Simulation summary

## Mo₂N(001) slab (β phase, Mo/N termination) with COH adsorbed
rev-vdW-DF2 results
shortest C-Mo distance (adsorbate C, surface Mo): 2.15 Å
shortest O-Mo distance (adsorbate O, surface Mo): 2.36 Å
intramolecular C–O bond length of the adsorbed species: 1.49 Å
intramolecular O–H bond length of the adsorbed species: 0.98 Å

## bixbyite In2O3 [Ia-3], Ti on In's site next to a vacancy of In, charge -1, spin 1/2, on the In site with 6 O at a mean 2.18 Å and the In site with 6 O at a mean 2.19 Å, about C1 symmetry, nucleus: In with 6 O at 2.13 to 2.23 Å, 4.7 Å from the atom with the most spin
DD-PBE0 on HSE06 geometries results
remark: this charge is never the stable one
N↑ − N↓ in the atom's Voronoi cell: 0.000 electrons

## the Hf adatom on Al-terminated D022 Al3Hf(101), ideal cut, lowest-energy termination
r2SCAN + transition-state theory with r2SCAN vibrations results
remark: this method missed its lab check on pure metals' adatoms; its lowest form is Hf on Al's site plus Al adatom; may include the magnetism of the slab's underside; uses lower magnetic states in which it wasn't relaxed
base-10 logarithm of the defect diffusion coefficient (cm²/s) parallel to [010] at 300 °C: -11.1
log10 of the mass-transfer surface diffusivity δs·Ds in cm^3/s along [010] at 100 °C, stoichiometric composition: -41.8
log10 of the mass-transfer surface diffusivity δs·Ds in cm^3/s along [010] at 300 °C, stoichiometric composition: -31.0
log10 of the mass-transfer surface diffusivity δs·Ds in cm^3/s along [010] at 400 °C, stoichiometric composition: -28.0

## amorphous HfO₂ capacitor with TiN(001) electrodes and 5.2 excess O atoms per nm², N atom (bonded to 5 Ti at 2.08 to 2.13 Å; 3.2 Å from the defect's centre; in the electrode's outer plane) at Cl on O's site (2.3 Å into the amorphous HfO2 from the electrode's outer plane) in a stack
LAK ΔSCF on r2SCAN geometries results
remark: atoms' shifts narrowly missed their lab check; one small model of the interface; the stack has a lower, rebuilt form
XPS binding energy of N 1s with respect to the Fermi level, calibrated to a single experimental line: 396.55 eV
N 1s core-electron binding energy (CEBE) minus its mean inside the electrode without the defect: -0.69 eV

## Na–Sr pair (neutral atoms, isolated), lowest state found, impact parameter b = 0, vs. Ecm
scalar-relativistic ωB97M-V results
remark: not checked against measurements
distance of closest approach at 1 eV: 2.619 Å
distance of closest approach at 3 eV: 2.159 Å
distance of closest approach at 10 eV: 1.651 Å
distance of closest approach at 30 eV: 1.305 Å
distance of closest approach at 100 eV: 0.952 Å
distance of closest approach at 300 eV: 0.700 Å

## gas-phase dissociative electron attachment e⁻ + TiF4(OMe2) → TiF3(OMe2)⁻ (as loosely held pieces) + F
r2SCAN-D4//ωB97X-D3(BJ) results
remark: not checked against measurements; a ground state's spin is unsure
0 K thermochemical threshold energy: 5.57 eV

## α-cristobalite SiO₂(101) slab with 4.9 single Si–OH groups per square nanometer of surface, reaction O-SiHCl2* + NH2 → O-SiCl2* + NH3 (hydrogen abstraction by a radical; following O-H* + SiHCl3 → O-SiHCl2* + HCl; the grafted Si is bonded to one O of the surface), slab area 1.63 nm² per cell
HSE06-D3(BJ)//r2SCAN+rVV10 with a CCSD(T) cluster correction results
remark: not checked against measurements; no other adsorption site was searched
E(pre-reaction complex) − E(surface) − E(gas-phase reactant): -0.03 eV

## bromellite (BeO), Cᵢ migration, path: the lowest for long-range travel, charge -2
hybrid DFT (HSE06) results
remark: a rival form or path lies close; not checked against measurements
migration volume (positive if pressure raises the barrier): 0.9 Å³
slope of migration energy vs. tensile biaxial strain in the (001) plane: 27 meV/%
min. dE_m/dε over orientations (uniaxial stress ∥ [100], tensile ε > 0): -73 meV/%
maximum strain derivative of the migration barrier over orientations, uniaxial stress along [100] (tensile strain positive): 135 meV/%

## adsorbed CH₃C on Ni/Si-terminated NiSi(111)
rev-vdW-DF2 results
remark: this method missed its lab check
formation energy ΔEf with respect to gaseous CH₄ and H₂: 1.54 eV

## [GeF₄]2- (solvent: water), disphenoidal geometry, multiplicity 1
ωB97M-V/SMD//B3LYP-D4 with 12 explicit outer waters results
total IAO charge of the explicit outer hydration shell: -0.50 e

## tetragonal CaGe₂Ni₂ [I4/mmm, No. 139], relaxed using the r2SCAN functional
HSE06 + Boltzmann transport with a constant mean free path results
remark: not checked against measurements
orbital MR (B ⊥ I, Bλ = 100 T nm, three-axis average): 1.2 %
orbital MR (B ⊥ I, Bλ = 1000 T nm, three-axis average): 33 %
longitudinal orbital MR (three-axis average, field × mean free path = 100 T nm): 0.69 %
longitudinal orbital MR (three-axis average, field × mean free path = 1000 T nm): 16 %

## gaseous IrOBr3, name: tribromooxoiridium
PBE0-D3(BJ)//ωB97X-D3(BJ) results
remark: not checked against measurements
vertical ionisation energy (VIE): 9.44 eV
AIE: 9.37 eV
vertical electron affinity: 2.86 eV
AEA: 3.47 eV
anion vertical electron detachment energy (VEDE): 4.20 eV

## cyclo[CH(SiH₃)CHCHCHCH]* → cyclo[CH(SiH₂)CHCHCHCH]* + H* on Si-terminated RhSi(011) (MnP type, b < a < c)
rev-vdW-DF2 results
remark: not checked against measurements; a pose with a barely broken bond is lower
reaction energy at infinite separation of the adsorbed species: -1.01 eV

## a free-standing (001) film of 8 cation layers cut from polar orthorhombic (Pca21) HfO2, polar axis c, in-plane lattice relaxed, with areas as cut, bare, faces named by its polarization as cut
r2SCAN+rVV10 results
remark: not checked against measurements; the film left that phase as it relaxed, and what it became depends on the search
distance between cation planes 7 and 8, counting from the positively polarised side: 2.614 Å

## amorphous mixed oxide of indium, gallium and zinc in the atomic proportions 1:3:6, Zn atom (neighbours O at 1.94, 2.04, 2.06 and 2.16 Å; nearest metal Ga at 3.02 Å; 4.23 Å from the defect) at an O vacancy (charge +1; the missing O was bonded to 1 Ga and 2 Zn; nearest metals Ga at 1.6 Å, Zn at 1.7 Å, Zn at 2.6 Å, Ga at 3.0 Å and Zn at 3.7 Å)
HSE06 on r2SCAN geometries results
remark: a learned potential made the glass; this form is never the stable one in HSE06
spin-up minus spin-down s-electron count in the atomic PAW sphere: 0.001 electrons
p-orbital spin population in the atom's PAW sphere: 0.000 electrons
d component of the site-projected spin magnetisation (PAW sphere): 0.001 electrons

## gas-phase dissociative ionization e⁻ + TaCl2(OMe) → TaCl2⁺ + OCH3 + 2 e⁻
r2SCAN-D4//ωB97X-D3(BJ) results
remark: not checked against measurements
0 K thermochemical threshold energy: 12.62 eV

## ZB InP, V_In, charge 0, spin 1/2, about Cs symmetry, nucleus: P with 4 In at 2.54 to 2.62 Å, 6.15 Å from the atom with the most spin, mean of 2 alike
hybrid DFT (HSE06) results
remark: a lower, rearranged state exists; the state is in doubt; the isotropic part lacks core polarization
smallest-magnitude principal value of the ³¹P hyperfine tensor: 138 MHz
³¹P principal hyperfine coupling constant (intermediate in magnitude): 140 MHz
largest-magnitude principal value of the ³¹P hyperfine tensor: 166 MHz

## amorphous Ga₂O₃, Ga atom (bonded to 4 O; 3.40 Å from the defect) at an O vacancy holding one H (charge +1; as H on metal; the missing O was bonded to 3 Ga; nearest metals Ga at 1.9 Å, Ga at 2.2 Å, Ga at 2.3 Å, Ga at 3.3 Å and Ga at 3.7 Å)
DFT (r2SCAN) results
remark: such values missed their lab check; a learned potential made the glass
nuclear quadrupole coupling constant C_Q of ⁷¹Ga: 11.5 MHz
quadrupolar asymmetry parameter ηQ: 0.34

## amorphous mixed oxide of indium, gallium and zinc in the atomic proportions 3:1:2, Ga atom (bonded to 4 O; 3.51 Å from the defect) at interstitial H (charge +1; as a hydroxyl; nearest metals Ga at 2.7 Å, In at 2.8 Å, In at 2.8 Å, In at 2.8 Å and Zn at 2.9 Å)
DFT (r2SCAN) results
remark: such values missed their lab check; a learned potential made the glass; includes a lasting rearrangement of the glass
nuclear quadrupole coupling constant C_Q of ⁷¹Ga: 27.3 MHz
quadrupolar asymmetry parameter ηQ: 0.19

## Cu atom occupying an Ni site in amorphous Ni₆₀Nb₄₀, mean of the per-site values
RPBE on r2SCAN geometries results
remark: not checked against measurements; a learned potential made the glass; only 2 sites gave a value
substitutional defect formation energy (bulk Cu and bulk Ni reservoirs): 0.58 eV

## clean Co(0001) surface versus an a-SiO₂ surface with 4.1 OH groups per nm², initial uptake of (cyclopentadienyl)tris(dimethylamido)hafnium with no inhibitor, precursor partial pressure 10 Pa
transition-state theory on optB88-vdW//r2SCAN+rVV10 (no better than guessing on published processes) results
remark: r2SCAN+rVV10 missed its lab check on sticking probabilities; first steps on ideal surfaces, not a film's selectivity; one patch of a glass that a learned potential made; the slab has a lower form; this approach missed its lab check on selectivity; uptake on Co(0001) may be too high
log10 of the ratio of the uptake rate on Co(0001) to that on SiO₂ at 150 °C: 0.0
log10 of the ratio of the uptake rate on Co(0001) to that on SiO₂ at 250 °C: 0.0
log10 of the ratio of the uptake rate on Co(0001) to that on SiO₂ at 350 °C: 0.0

## a-InGaZnO₄ model prepared by cooling at 270 K/ps, O atom (neighbours Zn at 1.92 Å (which has 4 O), Zn at 2.03 Å (4 O), In at 2.09 Å (6 O), In at 2.28 Å (6 O); 1.77 Å from the defect) at an O vacancy (charge +2; the missing O was bonded to 1 In, 1 Ga and 2 Zn; nearest metals Zn at 1.6 Å, In at 2.3 Å, Zn at 2.3 Å, Ga at 2.7 Å and In at 3.4 Å), broadening of 1 eV, energy axis shifted so the ZnO peak matches experiment
r2SCAN with a full core hole results
remark: not checked against measurements; a learned potential made the glass
maximum cross-section σ_max of the 1st of 3 O K-edge absorption peaks: 1.06 Mb
maximum cross-section σ_max of O K-edge absorption peak 2 of 3: 0.84 Mb
O K-edge XAS peak height (absolute cross section, 3rd of 3 peaks): 0.39 Mb

## anatase TiO₂:In,H (1 In replacing Ti, 1 interstitial H, 8-formula-unit cell), energetically most favorable arrangement found, stress-free monoclinic cell (Cm)
DD-PBE0 on r2SCAN+rVV10 geometries results
remark: not checked against measurements
computed energy gap: 3.61 eV

## pre-reaction complex of the gas-phase ligand exchange MoOCl₃ + AlH(CH₃)₂ → MoH(O)Cl₂ + Al(CH₃)₂Cl, 2S+1 = 2
PW6B95-D3(BJ)//ωB97X-D3(BJ) results
remark: not checked against measurements
H(298 K) − ΣH(free reactants, 298 K): -135.9 kJ/mol